{"formula": "SiSn", "sg": "P63/mmc", "xc": "optB86b-vdW", "calculated band gap [eV]": 0.00}